Computed values

strontium technetium oxide (SrTcO3) (C2/m, no. 12) by DFT (PBEsol) → polycrystalline shear wave velocity 2.775 km/s, Debye temperature from elastic constants 376.9 K
Co-Pt-Cu compound Co2Pt2Cu (Imm2, no. 44), (110) surface, d_slab = 8.5 Å by HSE06 hybrid DFT (remark: doubtful: the run may have ended in a false, metastable or unconverged electronic or spin state) → D(E) averaged from about 0.2 eV below to about 0.2 eV above EF 0.307 states/eV per atom, spin polarisation in the vicinity of the Fermi level -8.69 %, maximum local spin moment 2.353 μB
Ag2GeTe3 (Cm, no. 8), neutral tellurium antisite on the germanium site, supercell size: 30 atoms by MS-PBEl → D(E) averaged from about 0.4 eV below to about 0.4 eV above EF 0.198 states/eV per atom
Mg2B (C2/m), C substituting for B, 1 in 18 by PET-OMAD-S (machine-learned potential) → substitution energy 0.7 eV
Zr-Pd-Ag compound ZrPdAg (P4/nmm, no. 129), molybdenum incorporated on the zirconium sublattice, 1/8 substitution by DFT (PBEsol) → substitution energy 1.1 eV
rubidium mercury bismuth bromide (RbHgBiBr6) (P312, no. 149), (11-20) surface, d_slab = 14.6 Å by mBEEF (remark: doubtful: it includes the strain energy of another functional's geometry) → E_surf 0.0 J/m²
SrGeP2O8 (C2/c), Si substituting for P, 1 in 8 by DFT (PBEsol) → calculated largest spacing between adjacent energy levels near the Fermi level 4.276 eV, calculated HOMO-LUMO energy gap ΔEHL 0.000 eV
LaFAt2 (R3m, no. 160), two-dimensional structure, 4-layer stack by DFT-LDA (remark: doubtful: the result may have an error that comes from the set-up or the analysis) → conduction band minimum below the vacuum level 3.9 eV